Relaxed structures from a DFT study of an Al vacancy near the interface of Al2O3 on Al0.25Ga0.75N(0001)

They can include metastable forms and reference structures, such as a clean host or a free molecule. Learned potentials proposed many of the starting structures, and made any amorphous part.

A periodic cell (Al70Ga56H4N75O79, charge +4, net moment 1 μB), relaxed in r2SCAN:
284
Lattice="11.4785 0 0 -0.4415 11.47 0 -0.3357 -0.4538 23.5157" pbc="T T T"
N 3.498 0.883 0.05
N 5.588 3.174 0.035
N 2.53 3.999 0.134
N 10.959 4.795 0.148
N 7.856 5.488 0.076
N 0.818 10.097 0.087
N 0.36 1.688 0.207
N 8.731 2.393 0.15
N 4.723 6.289 0.222
N 6.93 8.593 0.224
N 1.748 7.084 0.312
N 10.054 7.845 0.325
N 3.959 9.328 0.314
N 9.129 10.934 0.317
N 6.54 0.155 0.352
Al 5.182 1.459 0.739
Ga 2.18 2.183 0.73
Ga 7.359 3.716 0.687
Ga 10.477 3.005 0.759
Ga 4.325 4.461 0.762
Ga 1.229 5.257 0.82
Ga 9.577 6.008 0.818
Ga 6.552 6.757 0.788
Ga 2.573 10.622 0.792
Ga 10.962 11.346 0.807
Al 8.293 0.717 0.879
Al 3.497 7.572 0.877
Ga 0.358 8.356 0.856
Ga 8.687 9.103 0.892
Al 5.675 9.832 0.903
N 5.161 1.404 2.687
N 2.136 2.179 2.714
N 10.501 2.978 2.718
N 7.389 3.731 2.695
N 4.303 4.493 2.732
N 8.236 0.689 2.764
N 1.228 5.312 2.776
N 9.601 6.026 2.78
N 6.519 6.799 2.75
N 3.392 7.574 2.793
N 0.378 8.317 2.806
N 8.723 9.104 2.821
N 5.644 9.894 2.812
N 2.546 10.669 2.786
N 10.934 11.384 2.76
Al 6.5 0.208 3.332
Al 3.431 0.956 3.333
Ga 5.63 3.204 3.313
Ga 2.534 3.987 3.337
Ga 4.756 6.274 3.342
Ga 0.347 1.709 3.35
Ga 8.723 2.481 3.35
Ga 10.934 4.755 3.375
Ga 7.825 5.503 3.358
Al 1.652 7.052 3.372
Ga 10.057 7.816 3.384
Ga 6.964 8.571 3.395
Ga 3.858 9.373 3.38
Ga 0.774 10.122 3.39
Ga 9.15 10.902 3.392
N 6.514 0.216 5.24
N 3.376 0.938 5.262
N 0.28 1.738 5.327
N 8.757 2.492 5.324
N 5.626 3.227 5.284
N 2.517 4.006 5.307
N 7.788 5.557 5.325
N 4.787 6.311 5.315
N 1.611 7.05 5.282
N 10.895 4.721 5.35
N 10.015 7.854 5.356
N 6.993 8.562 5.364
N 0.765 10.145 5.354
N 9.138 10.855 5.366
N 3.812 9.411 5.523
Ga 8.272 0.711 5.932
Ga 5.158 1.451 5.88
Ga 2.057 2.231 5.924
Al 10.47 2.979 5.94
Ga 7.393 3.749 5.909
Ga 4.301 4.503 5.88
Ga 1.177 5.265 5.939
Ga 9.577 6.04 5.913
Al 6.515 6.815 5.912
Ga 3.38 7.495 5.851
Ga 0.31 8.348 5.945
Al 8.727 9.101 5.942
Ga 5.719 9.911 5.854
Al 2.445 10.716 5.879
Ga 11.339 -0.054 5.958
Al 3.834 9.39 7.737
N 5.131 1.452 7.841
N 4.242 4.511 7.836
N 6.494 6.837 7.821
N 8.246 0.726 7.918
N 2.012 2.261 7.917
N 10.453 2.932 7.864
N 7.402 3.72 7.876
N 1.204 5.265 7.938
N 9.573 6.037 7.872
N 3.384 7.611 7.856
N 0.31 8.353 7.935
N 8.725 9.123 7.862
N 5.594 9.905 7.851
N 2.475 10.648 7.85
N -0.11 -0.022 7.95
Ga 5.601 3.243 8.417
Al 2.531 4.006 8.446
Ga 4.719 6.315 8.39
Ga 6.936 8.637 8.443
Ga 6.459 0.216 8.497
Ga 3.361 0.966 8.451
Al 0.283 1.727 8.517
Al 8.707 2.478 8.462
Ga 10.855 4.743 8.484
Ga 7.801 5.535 8.463
Ga 1.637 7.083 8.495
Ga 10.012 7.801 8.514
Ga 0.715 10.132 8.543
Ga 9.148 10.91 8.524
N 4.72 6.282 10.322
N 3.388 1.197 10.396
N 8.726 2.507 10.365
N 5.582 3.263 10.36
N 2.595 4.054 10.361
N 7.747 5.555 10.424
N 6.931 8.718 10.405
N 6.419 0.249 10.491
N 0.239 1.727 10.478
N 10.799 4.72 10.475
N 1.603 7.08 10.504
N 10.004 7.739 10.479
N 3.65 9.825 10.45
N 9.149 10.919 10.513
O 0.456 10.041 10.569
Ga 1.125 5.209 10.867
Ga 1.981 2.334 11.042
Ga 7.349 3.749 10.951
Al 4.359 4.516 10.961
Ga 6.449 6.867 10.963
Ga 8.777 9.11 11.044
Ga 8.254 0.771 11.069
Ga 5.13 1.565 11.116
Al 10.396 2.975 11.054
Ga 9.463 5.999 11.199
Ga 3.327 7.115 11.229
Ga 0.22 8.233 11.218
N 2.864 9.65 11.2
Al 5.953 10.043 11.198
Ga 11.289 -0.006 11.269
H 8.169 0.63 12.6
O 4.735 4.763 12.665
O 1.149 5.079 12.698
O 6.516 7.351 12.712
O 7.256 3.356 12.773
O 5.266 9.893 12.771
O 4.657 2.043 12.943
O 1.794 2.473 12.909
O 10.36 2.986 12.875
O 3.784 7.366 12.921
O 9.07 8.916 12.884
O 8.946 6.093 13.037
O 0.213 7.937 13.131
O 3.071 -0.183 13.385
O -0.062 -0.058 13.368
Al 0.488 3.655 13.648
Al 8.064 7.592 13.559
Al 8.69 2.859 13.748
Al 5.596 3.446 13.701
Al 3.096 1.658 13.798
Al 5.246 8.152 13.799
Al 0.845 6.394 13.852
Al 3.994 5.738 14.043
Al 4.22 10.696 13.966
Al 10.437 8.926 14.215
Al 1.064 11.121 14.28
O 8.584 1.238 14.573
O -0.398 5.339 14.577
O 2.365 6.158 14.738
Al 10.122 0.357 14.823
Al 9.296 5.662 14.849
O 6.95 8.473 14.767
O 4.299 4.073 14.906
O 5.2 0.552 15.008
O 5.099 6.74 14.98
O 4.269 9.279 14.95
O 6.632 2.873 15.121
O 9.01 3.905 15.064
O 9.615 7.537 15.064
O 9.391 10.139 15.146
O 2.08 1.061 15.246
O 0.598 9.681 15.162
O 0.955 3.444 15.328
Al 6.951 1.098 15.457
O 7.518 5.794 15.534
Al 7.926 9.483 15.877
Al 6.507 7.16 16.085
O 10.819 1.256 16.172
Al 7.508 4.07 16.237
Al -0.084 4.743 16.319
O 7.01 10.905 16.253
Al 0.99 2.015 16.473
Al 2.324 6.386 16.499
Al 4.672 0.836 16.727
Al 4.409 4.01 16.659
O 2.494 8.146 16.717
Al 4.042 9.03 16.671
Al 0.964 9.113 16.844
O 9.722 5.626 16.861
O 0.682 6.195 16.874
O 7.968 8.119 17.01
O 3.853 2.358 17.128
Al 9.641 7.416 17.054
O 6.293 1.379 17.174
O 6.007 4.445 17.329
O 5.312 7.916 17.271
O 10.785 8.783 17.307
O 3.269 5.186 17.372
O 4.012 10.679 17.391
O -0.067 3.346 17.465
Al 9.891 2.223 17.619
O 8.611 3.494 17.606
Al 7.295 0.172 17.882
O 8.848 0.837 18.146
O 1.639 1.355 18.067
O 1.605 9.81 18.374
Al 9.115 5.006 18.553
Al 3.283 2.261 18.881
O 9.781 7.171 18.907
Al 5.09 7.567 19.004
Al 10.308 9.166 19.027
Al 1.578 -0.091 19.137
O 6.004 10.713 19.116
O 2.118 3.618 19.236
Al 5.919 4.54 19.165
O 8.719 9.985 19.24
O -0.571 10.891 19.17
O 10.601 2.01 19.314
Al 0.301 3.334 19.325
Al 2.939 5.24 19.3
O 3.78 8.747 19.275
Al 4.179 10.574 19.335
O 10.709 4.82 19.421
O 4.671 5.913 19.378
O 1.716 6.581 19.356
Al 9.914 0.361 19.502
O 3.5 0.531 19.496
O 4.792 3.183 19.554
O 7.606 5.035 19.575
Al 1.983 8.376 19.572
Al -0.155 6.557 19.697
O 6.529 7.982 19.839
Al 7.159 9.561 19.768
O 0.176 8.43 19.995
O 1.631 -0.349 21.029
O 9.28 0.534 21.203
O 6.735 1.995 21.19
O 0.532 3.471 21.219
O 3.039 5.039 21.211
O 4.037 10.526 21.25
O 3.402 2.199 21.441
Al 5.238 2.833 21.441
O 5.823 4.674 21.396
O 10.824 6.245 21.449
O 2.092 8.591 21.388
O 8.974 3.746 21.48
Al 7.631 5.032 21.532
O 7.255 9.661 21.53
Al 3.21 0.376 21.591
O 8.033 6.826 21.621
O 4.841 7.56 21.628
O 10.046 9.195 21.623
Al 0.502 9.513 21.648
Al 8.345 2.032 21.77
Al 2.229 3.546 21.766
Al 10.617 4.438 21.765
Al 6.644 7.979 21.797
Al 4.483 5.809 21.859
Al 9.65 7.446 22.006
Al 3.701 8.918 21.968
Al 8.771 10.408 22.007
H 0.023 1.221 22.7
H 6.227 -0.341 22.841
H 1.398 6.652 22.805

A periodic cell (Al70Ga56H4N75O79, charge +3), relaxed in r2SCAN:
284
Lattice="11.4785 0 0 -0.4415 11.47 0 -0.3357 -0.4538 23.5157" pbc="T T T"
N 3.5 0.883 0.046
N 5.589 3.175 0.033
N 8.732 2.393 0.149
N 2.531 4 0.13
N 10.961 4.795 0.143
N 7.858 5.488 0.073
N 0.819 10.098 0.084
N 0.361 1.688 0.203
N 4.724 6.29 0.217
N 6.932 8.594 0.221
N 6.541 0.156 0.348
N 1.75 7.085 0.307
N 10.055 7.845 0.32
N 3.963 9.329 0.31
N 9.13 10.934 0.313
Al 5.183 1.459 0.739
Ga 2.181 2.183 0.73
Ga 7.359 3.716 0.689
Ga 10.478 3.006 0.76
Ga 4.325 4.462 0.761
Ga 1.23 5.257 0.819
Ga 9.579 6.009 0.817
Ga 6.553 6.757 0.788
Ga 2.575 10.622 0.793
Ga 10.963 11.347 0.806
Al 8.293 0.717 0.879
Al 3.499 7.573 0.876
Ga 0.36 8.357 0.855
Ga 8.689 9.103 0.892
Al 5.676 9.833 0.904
N 5.161 1.403 2.683
N 2.136 2.179 2.709
N 10.501 2.978 2.715
N 7.388 3.731 2.692
N 4.303 4.493 2.727
N 6.518 6.8 2.747
N 8.235 0.689 2.762
N 1.228 5.312 2.772
N 9.601 6.027 2.776
N 3.391 7.575 2.788
N 0.378 8.318 2.802
N 8.723 9.104 2.818
N 5.644 9.894 2.809
N 2.546 10.67 2.779
N 10.934 11.385 2.756
Al 6.498 0.207 3.336
Al 3.43 0.956 3.336
Ga 5.629 3.204 3.316
Ga 2.534 3.986 3.341
Ga 4.754 6.275 3.343
Ga 0.348 1.71 3.356
Ga 8.722 2.482 3.353
Ga 10.934 4.755 3.378
Ga 7.825 5.503 3.36
Al 1.652 7.052 3.372
Ga 10.056 7.817 3.387
Ga 6.962 8.573 3.398
Ga 3.856 9.375 3.391
Ga 0.775 10.124 3.393
Ga 9.15 10.903 3.395
N 6.51 0.216 5.24
N 3.374 0.937 5.255
N 0.28 1.739 5.324
N 8.756 2.493 5.32
N 5.623 3.226 5.279
N 2.515 4.004 5.303
N 10.895 4.722 5.347
N 7.786 5.557 5.322
N 4.785 6.311 5.31
N 1.609 7.05 5.277
N 0.763 10.146 5.35
N 10.012 7.855 5.354
N 6.989 8.564 5.363
N 9.135 10.856 5.362
N 3.808 9.412 5.505
Ga 8.268 0.712 5.937
Ga 5.15 1.45 5.895
Ga 2.06 2.227 5.942
Al 10.47 2.979 5.943
Ga 7.389 3.748 5.913
Ga 4.298 4.502 5.886
Ga 1.179 5.264 5.946
Ga 9.576 6.04 5.919
Al 6.513 6.815 5.914
Ga 3.378 7.496 5.853
Ga 0.309 8.35 5.95
Al 8.724 9.103 5.947
Ga 5.71 9.912 5.862
Al 2.442 10.722 5.894
Ga 11.337 -0.054 5.964
Al 3.82 9.391 7.749
N 5.125 1.452 7.84
N 4.239 4.513 7.833
N 6.494 6.836 7.817
N 3.381 7.609 7.849
N 2.471 10.646 7.841
N -0.116 -0.022 7.947
N 8.244 0.729 7.913
N 2.012 2.258 7.917
N 10.45 2.935 7.861
N 7.398 3.72 7.872
N 1.205 5.267 7.936
N 9.571 6.037 7.871
N 0.304 8.352 7.93
N 8.719 9.126 7.861
N 5.582 9.904 7.859
Ga 5.593 3.239 8.431
Ga 4.719 6.313 8.393
Ga 6.454 0.225 8.508
Ga 3.364 0.962 8.536
Al 0.285 1.728 8.517
Al 8.704 2.482 8.466
Al 2.53 4.001 8.457
Ga 10.859 4.745 8.491
Ga 7.798 5.532 8.468
Ga 1.634 7.086 8.502
Ga 10.007 7.804 8.52
Ga 6.933 8.635 8.451
Ga 9.142 10.915 8.532
Ga 0.717 10.134 8.55
N 4.716 6.3 10.32
N 3.363 1.031 10.441
N 8.725 2.515 10.362
N 5.577 3.276 10.367
N 2.592 4.052 10.361
N 7.748 5.553 10.424
N 6.923 8.718 10.405
N 6.414 0.248 10.488
N 0.24 1.731 10.467
N 10.813 4.73 10.478
N 1.613 7.104 10.508
N 9.984 7.738 10.481
O 0.373 10.016 10.54
N 9.125 10.929 10.516
N 3.822 9.632 10.675
Ga 1.155 5.213 10.871
N 2.887 10.214 10.901
Ga 2.045 2.264 10.994
Al 10.404 2.977 11.044
Ga 7.336 3.744 10.953
Al 4.345 4.533 10.957
Ga 6.45 6.868 10.957
Ga 8.754 9.12 11.042
Ga 8.223 0.774 11.07
Ga 5.051 1.555 11.063
Al 5.843 10.014 11.143
Ga 11.278 0.002 11.24
Ga 9.462 5.997 11.193
Ga 3.359 7.241 11.188
Ga 0.206 8.232 11.209
H 8.195 0.709 12.605
O 4.731 4.775 12.661
O 1.141 5.072 12.704
O 6.517 7.344 12.711
O 7.259 3.378 12.783
O 5.317 9.9 12.799
O 4.651 2.044 12.948
O 1.794 2.453 12.882
O 10.367 2.987 12.87
O 3.789 7.394 12.91
O 9.07 8.923 12.885
O 8.95 6.104 13.038
O 0.207 7.94 13.129
O 3.079 -0.215 13.412
O -0.062 -0.06 13.383
Al 8.062 7.601 13.546
Al 0.517 3.619 13.615
Al 8.698 2.862 13.736
Al 5.586 3.448 13.69
Al 3.09 1.631 13.758
Al 0.842 6.394 13.842
Al 5.253 8.167 13.788
Al 3.997 5.759 14.025
Al 4.241 10.696 13.965
Al 10.434 8.927 14.21
Al 1.067 11.111 14.284
O 8.594 1.251 14.591
O -0.402 5.374 14.598
O 2.364 6.173 14.733
Al 10.132 0.358 14.814
Al 9.294 5.673 14.84
O 6.958 8.472 14.768
O 4.31 4.106 14.906
O 5.219 0.547 15.013
O 5.098 6.756 14.975
O 4.276 9.283 14.957
O 6.622 2.875 15.125
O 9.011 3.913 15.056
O 9.609 7.547 15.076
O 2.079 1.064 15.237
O 0.602 9.674 15.168
O 9.397 10.143 15.151
O 0.941 3.444 15.312
Al 6.957 1.103 15.454
O 7.519 5.798 15.543
Al 7.932 9.484 15.873
Al 6.505 7.166 16.076
O 10.825 1.251 16.176
Al 7.51 4.07 16.224
Al -0.085 4.744 16.309
O 7.015 10.904 16.254
Al 0.995 2.015 16.458
Al 2.327 6.381 16.494
Al 4.419 4.016 16.649
Al 4.679 0.838 16.717
O 2.496 8.141 16.728
Al 4.044 9.031 16.668
Al 0.968 9.111 16.845
O 9.718 5.631 16.883
O 0.696 6.171 16.907
O 7.965 8.131 17.021
O 3.861 2.362 17.122
Al 9.634 7.422 17.06
O 6.298 1.379 17.179
O 6.013 4.444 17.333
O 5.313 7.917 17.273
O 10.792 8.781 17.311
O 3.28 5.189 17.374
O 4.015 10.681 17.393
O -0.065 3.346 17.459
Al 9.899 2.211 17.605
O 8.613 3.478 17.595
Al 7.299 0.169 17.877
O 8.852 0.832 18.147
O 1.646 1.357 18.059
O 1.612 9.812 18.375
Al 9.113 4.977 18.544
Al 3.285 2.263 18.868
O 9.789 7.201 18.922
Al 5.094 7.567 19.002
Al 10.312 9.16 19.031
Al 1.582 -0.089 19.133
O 6.009 10.71 19.115
O 2.121 3.619 19.231
Al 5.92 4.537 19.162
O -0.566 10.891 19.169
O 10.607 2.009 19.309
Al 0.303 3.336 19.314
Al 2.942 5.241 19.294
O 3.786 8.749 19.281
O 8.726 9.988 19.251
Al 4.182 10.577 19.33
O 10.704 4.821 19.422
O 4.676 5.914 19.383
O 1.721 6.583 19.368
Al 9.919 0.36 19.5
O 3.502 0.535 19.496
O 4.793 3.182 19.555
O 7.611 5.027 19.574
Al 1.989 8.378 19.574
Al -0.152 6.56 19.691
O 6.533 7.979 19.839
Al 7.164 9.558 19.763
O 0.188 8.437 20.002
O 1.635 -0.346 21.027
O 9.284 0.536 21.203
O 6.737 1.996 21.189
O 0.535 3.471 21.213
O 3.043 5.037 21.208
O 4.043 10.531 21.248
O 3.405 2.2 21.443
Al 5.239 2.834 21.44
O 5.826 4.674 21.396
O 10.829 6.246 21.446
O 2.1 8.596 21.39
O 8.976 3.744 21.479
Al 7.634 5.03 21.532
O 7.256 9.66 21.527
Al 3.213 0.378 21.589
O 8.036 6.824 21.619
O 4.845 7.561 21.627
O 10.047 9.195 21.622
Al 0.508 9.513 21.646
Al 8.347 2.031 21.771
Al 2.231 3.545 21.763
Al 10.62 4.439 21.759
Al 6.647 7.979 21.796
Al 4.485 5.81 21.855
Al 9.653 7.446 22.001
Al 3.708 8.922 21.967
Al 8.773 10.407 22.003
H 0.024 1.221 22.696
H 6.228 -0.341 22.837
H 1.399 6.652 22.801

A periodic cell (Al70Ga56H4N75O79, charge +1, net moment 2 μB), relaxed in r2SCAN:
284
Lattice="11.4785 0 0 -0.4415 11.47 0 -0.3357 -0.4538 23.5157" pbc="T T T"
N 3.521 0.9 0.017
N 5.606 3.194 0.031
N 2.55 4.016 0.109
N 10.982 4.81 0.118
N 7.883 5.501 0.079
N 0.834 10.108 0.071
N 0.379 1.698 0.196
N 8.756 2.406 0.153
N 4.746 6.306 0.2
N 6.955 8.6 0.197
N 6.564 0.176 0.318
N 1.764 7.098 0.285
N 10.076 7.851 0.314
N 3.979 9.345 0.285
N 9.144 10.943 0.305
Al 5.201 1.471 0.722
Ga 2.205 2.199 0.708
Ga 7.382 3.729 0.692
Ga 10.503 3.025 0.751
Ga 4.338 4.485 0.754
Ga 1.249 5.27 0.803
Ga 9.606 6.016 0.813
Ga 6.569 6.771 0.783
Al 3.516 7.584 0.847
Ga 0.381 8.37 0.849
Ga 2.591 10.64 0.765
Ga 10.98 11.354 0.798
Al 8.312 0.73 0.871
Ga 8.705 9.108 0.881
Al 5.701 9.849 0.868
N 5.188 1.419 2.662
N 2.162 2.196 2.689
N 10.524 2.997 2.707
N 7.41 3.745 2.69
N 4.325 4.511 2.719
N 6.536 6.814 2.74
N 3.412 7.576 2.738
N 2.565 10.691 2.739
N 8.258 0.705 2.751
N 1.249 5.325 2.759
N 9.624 6.036 2.771
N 0.405 8.33 2.803
N 8.744 9.112 2.805
N 5.684 9.913 2.756
N 10.959 11.394 2.755
Al 6.519 0.213 3.327
Al 3.457 0.969 3.316
Ga 0.377 1.729 3.337
Ga 5.647 3.219 3.315
Ga 2.558 4 3.339
Ga 3.892 9.379 3.334
Ga 8.745 2.495 3.353
Ga 10.96 4.771 3.383
Ga 7.843 5.522 3.362
Ga 4.766 6.299 3.351
Al 1.694 7.062 3.365
Ga 10.076 7.828 3.377
Ga 6.975 8.592 3.397
Ga 0.816 10.138 3.39
Ga 9.167 10.912 3.38
N 6.532 0.22 5.225
N 3.412 0.949 5.227
N 0.308 1.763 5.303
N 8.781 2.505 5.318
N 5.641 3.248 5.274
N 2.539 4.01 5.296
N 10.922 4.74 5.35
N 7.806 5.575 5.322
N 4.793 6.342 5.316
N 1.663 7.058 5.269
N 10.031 7.865 5.341
N 3.86 9.41 5.298
N 9.159 10.864 5.345
N 7.009 8.579 5.354
N 0.821 10.156 5.379
Al 2.586 10.689 5.846
Ga 11.352 -0.02 5.906
Ga 8.281 0.716 5.936
Ga 5.182 1.464 5.896
Ga 2.097 2.226 5.943
Al 10.496 2.995 5.949
Ga 7.406 3.763 5.916
Ga 4.315 4.532 5.896
Ga 9.594 6.052 5.931
Al 6.524 6.835 5.921
Ga 3.423 7.598 5.902
Ga 0.338 8.318 5.902
Al 8.738 9.114 5.945
Ga 5.674 9.906 5.873
Ga 1.218 5.279 5.957
N 5.162 1.47 7.834
N 4.246 4.531 7.839
N 6.502 6.85 7.821
N 5.635 9.926 7.813
N 2.594 10.67 7.758
N -0.084 -0.007 7.92
N 8.291 0.737 7.907
N 2.028 2.263 7.907
N 10.478 2.941 7.863
N 7.417 3.736 7.867
N 1.224 5.278 7.937
N 9.594 6.06 7.882
N 3.392 7.667 7.867
N 0.334 8.351 7.914
N 8.759 9.137 7.855
Ga 0.824 10.161 8.094
Al 3.9 9.431 8.292
Ga 5.605 3.257 8.448
Ga 4.711 6.34 8.426
Ga 6.492 0.24 8.517
Al 0.315 1.736 8.548
Al 8.723 2.496 8.467
Al 2.541 4.003 8.482
Ga 10.877 4.757 8.507
Ga 7.808 5.55 8.478
Ga 10.036 7.827 8.548
Ga 6.961 8.655 8.457
Ga 9.179 10.915 8.547
Ga 3.397 0.981 8.566
Ga 1.659 7.087 8.564
N 4.09 9.608 10.146
N 8.722 2.526 10.349
N 4.669 6.317 10.345
N 3.355 1.021 10.436
N 5.57 3.292 10.372
N 2.578 4.038 10.382
N 7.744 5.571 10.427
N 6.954 8.731 10.408
N 6.469 0.278 10.501
N 0.236 1.723 10.494
N 10.786 4.722 10.484
N 10.028 7.786 10.502
N 9.187 10.915 10.523
N 1.524 7.011 10.551
Ga 1.132 5.164 10.918
Ga 6.414 6.89 10.933
N 3.116 9.254 10.891
Ga 2.076 2.23 11.024
Al 10.385 2.978 11.049
Ga 7.328 3.75 10.964
Al 4.33 4.554 10.975
Al 5.706 9.998 11.045
Ga 8.238 0.78 11.07
Ga 5.029 1.541 11.06
Ga 8.745 9.122 11.075
Ga 9.46 6.013 11.195
Ga 3.298 7.346 11.219
Ga 11.203 0.075 11.432
Ga 0.218 8.17 11.385
O 0.411 10.019 11.836
H 8.362 0.77 12.608
O 4.719 4.724 12.682
O 1.098 4.904 12.748
O 6.469 7.289 12.708
O 5.261 9.818 12.737
O 7.248 3.331 12.781
O 4.615 2.016 12.943
O 1.79 2.296 12.931
O 10.335 2.942 12.871
O 9.047 8.85 12.916
O 8.924 6.069 13.041
O 3.745 7.255 12.966
O 0.119 7.694 13.225
O 2.566 11.195 13.425
O -0.16 0.18 13.454
Al 7.995 7.544 13.545
Al 0.91 10.593 13.504
Al 0.513 3.424 13.609
Al 5.554 3.405 13.692
Al 3.105 1.515 13.839
Al 8.666 2.781 13.755
Al 5.192 8.11 13.767
Al 0.82 6.213 13.892
Al 4.196 10.623 13.888
Al 3.98 5.712 14.044
Al 10.364 8.78 14.264
O 8.591 1.204 14.675
O 11.022 5.312 14.678
Al 9.253 5.618 14.835
O 2.333 6.063 14.785
O 6.929 8.433 14.77
Al 10.161 0.323 14.886
O 5.199 0.478 14.907
O 4.328 4.095 14.949
O 4.232 9.236 14.918
O 5.076 6.721 15.001
O 0.526 9.608 14.957
O 6.606 2.835 15.11
O 8.976 3.865 15.061
O 9.543 7.46 15.134
O 9.37 10.091 15.162
O 0.9 3.333 15.312
Al 6.865 1.043 15.437
O 7.493 5.76 15.539
O 2.632 1.21 15.556
Al 7.887 9.462 15.876
Al 6.474 7.138 16.076
Al 7.484 4.023 16.215
O 10.911 1.172 16.255
Al -0.111 4.685 16.335
O 6.958 10.866 16.258
Al 4.355 0.897 16.528
Al 1.124 1.963 16.487
Al 2.282 6.385 16.518
Al 4 9.05 16.632
Al 4.413 4.061 16.69
O 2.43 8.16 16.669
Al 0.935 9.185 16.719
O 9.672 5.588 16.963
O 0.675 6.09 16.976
O 7.927 8.113 17.042
O 6.115 1.326 17.096
Al 9.596 7.388 17.079
O 10.79 8.777 17.241
O 3.884 2.489 17.293
O 5.271 7.932 17.259
O 3.931 10.704 17.34
O 6.025 4.469 17.362
O 3.293 5.26 17.418
O -0.07 3.321 17.487
Al 9.911 2.142 17.583
O 8.592 3.393 17.583
Al 7.184 0.21 17.831
O 8.782 0.802 18.133
O 1.628 1.413 18.166
O 1.569 9.847 18.307
Al 9.103 4.843 18.547
O 9.821 7.279 18.929
Al 3.344 2.305 18.98
Al 5.077 7.589 18.983
Al 10.327 9.166 18.98
Al 1.558 -0.08 19.135
O 5.981 10.709 19.091
O -0.588 10.907 19.14
Al 5.935 4.558 19.182
O 3.759 8.767 19.245
O 10.55 1.995 19.314
Al 0.31 3.284 19.309
O 2.136 3.655 19.299
Al 2.934 5.284 19.304
O 8.737 9.977 19.272
Al 4.161 10.598 19.251
O 4.686 5.935 19.422
O 1.713 6.617 19.369
Al 9.868 0.335 19.482
O 3.504 0.54 19.524
O 10.689 4.797 19.467
Al 1.969 8.417 19.534
O 4.849 3.208 19.647
O 7.632 5.002 19.59
Al -0.155 6.569 19.664
Al 7.154 9.573 19.733
O 6.525 7.99 19.819
O 0.195 8.485 19.993
O 1.627 -0.34 21.017
O 9.281 0.532 21.205
O 6.754 1.993 21.224
O 0.53 3.43 21.219
O 3.038 5.08 21.224
O 4.055 10.534 21.224
O 3.405 2.213 21.421
O 5.855 4.707 21.429
O 10.854 6.266 21.434
O 2.106 8.61 21.368
Al 3.23 0.379 21.547
Al 5.271 2.856 21.472
O 8.985 3.748 21.488
Al 7.654 5.04 21.547
O 7.254 9.67 21.506
O 8.052 6.835 21.606
O 4.855 7.586 21.616
O 10.057 9.199 21.64
Al 0.51 9.517 21.629
Al 2.236 3.564 21.73
Al 10.634 4.448 21.714
Al 8.37 2.034 21.775
Al 4.501 5.835 21.836
Al 6.657 7.989 21.77
Al 3.713 8.94 21.94
Al 9.671 7.455 21.992
Al 8.775 10.402 21.991
H 0.038 1.231 22.69
H 6.253 -0.307 22.807
H 1.399 6.665 22.779
